We ran MACE-MPA-0 (machine-learned potential) on Ni2In-type FeMnGe (uniaxial strain ε = +1% along [1-100]) and found that its strain energy is 0.538 meV/atom and its longitudinal stress in uniaxial tension (+) or compression (−) is 1.324 GPa.

When dimercury sulfate (Hg2SO4) (P2/c, No. 13) (uniaxial strain ε = -1.6% along [010]) is calculated with rev-vdW-DF2, the strain energy is 0.396 meV/atom and the longitudinal stress in uniaxial tension (+) or compression (−) is -0.382 GPa.

We ran r2SCAN meta-GGA on AgAu5Sb (P4/mmm, No. 123) (-4.5% biaxial strain in (100), no Poisson relaxation) (remark: doubtful) and found that its strain energy is 67.17 meV/atom.

We ran CHGNet 0.3.0 (machine-learned potential) on Pt2CoSc3 (P4/mmm, No. 123) ((001) in-plane biaxial strain of +0.75%) and found that its strain energy is 0.036 meV/atom and its direction-averaged in-plane stress σip (positive for tension) is 0.106 GPa.

We ran SevenNet-l3i5 (machine-learned potential) on Ni6PdIr2Fe3 (Pmm2, No. 25) ((001) in-plane biaxial strain of -2.4%) and found that its strain energy is 10.89 meV/atom and its direction-averaged in-plane stress σip (positive for tension) is -6.160 GPa.

We ran DFT (PBEsol) on ordered Si0.25Ge0.75 (P3m1, No. 156) ((0001) in-plane biaxial strain of +1.5%) and found that its strain energy is 5.021 meV/atom and its direction-averaged in-plane stress σip (positive for tension) is 2.525 GPa.

We ran PET-OMAD-S (machine-learned potential) on BiTeS (C2/m) (+2% biaxial strain in the (001) plane) and found that its strain energy is 2.117 meV/atom and its direction-averaged in-plane stress σip (positive for tension) is 0.617 GPa.

We ran rigid-ion Morse (force field) on SnBa2GeO6 (P4/mmm, No. 123) ((001) in-plane biaxial strain of +2.4%) and found that its strain energy is 11.24 meV/atom and its direction-averaged in-plane stress σip (positive for tension) is 5.535 GPa.